Computed values

* initially bare cubic TaN(100), then modified (added F: 2.6 per nm²), recoil ejection of F from the surface, 6.326 eV F recoil perpendicular to and away from the surface, outermost site, 1 F–Ta surface bond, cell area 0.77 nm², 0 K, one run: r2SCAN molecular dynamics (remark: the fragment may still share charge with the slab where its flight was stopped) peak restoring force on F 3.31 eV/Å, fluorine height increase Δh at peak force 0.54 angstrom, zenith angle of the direction of travel as the ejected F clears the surface 2 deg, lateral KE of the ejected F as it comes clear 0.00 eV, slab kinetic energy as the F atom clears the surface 0.06 eV, largest slab-atom displacement at the moment the ejected F comes clear 0.22 angstrom
* HF-modified a-InGaZnO4 (1.7 HF per nm² added to the bare surface), recoil ejection of F from the surface, one trajectory with 6.48 eV imparted along the outward normal to F lying 0.36 Å below the uppermost atom and held to the surface by 1 F-Ga bond, 1.16 nm² surface cell at 0 K: r2SCAN molecular dynamics (remark: a learned potential made the glass) peak restoring force on F 3.09 eV/Å, fluorine height increase Δh at peak force 0.62 angstrom, zenith angle of the direction of travel as the ejected F clears the surface 22 deg, lateral KE of the ejected F as it comes clear 0.17 eV, slab kinetic energy as the F atom clears the surface 0.20 eV, largest slab-atom displacement at the moment the ejected F comes clear 0.65 angstrom
* amorphous HfO2 initially with 6.7 OH per nm², after 3.3 per nm² of the OH were replaced with F, recoil ejection of F from the surface, single recoil event of 9.932 eV, F knocked outward at 0° to the surface normal, starting 1.93 Å below the highest atom, 2 F-Hf bonds to the substrate, 1.19 nm² supercell at 0 K: r2SCAN molecular dynamics (remark: the fragment may still share charge with the slab where its flight was stopped; a learned potential made the glass) peak restoring force on F 3.47 eV/Å, fluorine height increase Δh at peak force 1.25 angstrom, zenith angle of the direction of travel as the ejected F clears the surface 8 deg, lateral KE of the ejected F as it comes clear 0.05 eV, slab kinetic energy as the F atom clears the surface 0.60 eV, largest slab-atom displacement at the moment the ejected F comes clear 0.79 angstrom